Computed values

compound & space group & case & functional & K$_0$ [GPa] & observed \\
\hline
cubic TiBaO$_3$ & - & - & SevenNet-l3i5 (machine-learned potential) & 162 & bulk modulus 200 GPa (cubic perovskite) \\
cubic niobium iron phosphide (NbFeP) & F$\bar{4}$3m, #216 & - & PET-OMat-S (machine-learned potential) & 194 & - \\
HfTiS4 & P-3m1 & - & PBE+D3(BJ) & 42 & - \\
rhombohedral In$_7$PAs$_6$ & R3m, #160 & - & SevenNet-0 (machine-learned potential) & 42 & - \\
cadmium telluride (CdTe) & - & - & bond-order (force field) & 37 & bulk modulus 42.4 GPa (zincblende) \\
orthorhombic lithium gallium aluminum oxide (Li$_2$GaAlO$_4$) & C222$_1$, #20 & - & SevenNet-0+D3(BJ) (machine-learned potential) & 92 & - \\
Ni & - & - & r2SCAN+rVV10 & 226 & bulk modulus 183 GPa (polycrystal, 293 K) \\
triclinic AlGaB$_2$N$_4$ & P1, #1 & ordering with P1 symmetry, 58% of pairs unlike & PET-MAD-S 1.6 (machine-learned potential) & 209 & - \\
Hf2TiC3 & I4/mmm & - & PET-MAD-S 1.6 (machine-learned potential) & 220 & - \\
monoclinic gallium aluminum antimonide (GaAlSb$_2$) & P2/m, #10 & - & DFT (PBEsol) & 50 & - \\
hexagonal BiNa$_3$ & P6$_3$/mmc, #194 & - & DFT (LDA) & 21 & - \\
rhombohedral graphite (C) & R$\bar{3}$m, #166 & input structure: variant 2 in space group R$\bar{3}$m & rev-vdW-DF2 & 159 & C (diamond, Fd-3m): bulk modulus 442 GPa (isothermal) \\